Simulation summary

With r2SCAN, we obtain for Mn_i in zircon-type ZrSiO4 (remark: a lower state may be missing) a local moment on the Mn atom (charge +4, in its PAW sphere) of 2.73 μB, a local moment on the Mn atom (charge +3, in its PAW sphere) of 3.60 μB, a local moment on the Mn atom (charge +2, in its PAW sphere) of 4.36 μB, a local moment on the Mn atom (charge +1, in its PAW sphere) of 3.85 μB and a local moment on the Mn atom (charge 0, in its PAW sphere) of 3.53 μB.